DFT results

r2SCAN+rVV10 gives the reaction Ta-N + HBr → Ta-Br + H-N of one molecule with one Ta-N bond in a-Ta3N5 (representative Ta–N bond of 2.04 Å, attacked Ta 5-coordinated by N, leaving N bonded to 4 Ta at 97°, 98° and 140° to the bond, product state) (remark: a learned potential made the glass; other bonds change too; the molecule splits at another bond first; the attacked bond doesn't fully break) a distance between the attacked Ta and the leaving N of 2.27 angstrom, a separation between the Ta under attack and the incoming molecule's Br of 2.60 angstrom, a distance between the Br of the molecule and the transferred H of 2.32 angstrom and a leaving N–transferred H separation of 1.04 angstrom.